{"compound": "NiAg2Si", "space_group": "P63/mmc", "method": "MACE-MPA-0 (machine-learned potential)", "lowest zone-center optical phonon frequency (negative if imaginary) [1/cm]": 69.93}
{"compound": "chalcopyrite magnesium silicon nitride", "system": "at 20 GPa", "method": "r2SCAN", "lowest zone-center optical phonon frequency (negative if imaginary) [1/cm]": 319.1, "average lattice thermal conductivity at 300 K [W m-1 K-1]": 75.56, "lattice thermal conductivity perpendicular to the c axis at 300 K [W m-1 K-1]": 80.23, "κL,c(300 K) [W m-1 K-1]": 66.21, "isotropic average of the lattice thermal conductivity tensor at 300 K in the absence of isotopic disorder [W m-1 K-1]": 80.56, "experimental value": "MgSiN2 (Pna21) at ambient pressure: thermal conductivity = 21.9 W/(m K) (ceramic), thermal conductivity = 23 W/(m K) (ceramic, 300 K)"}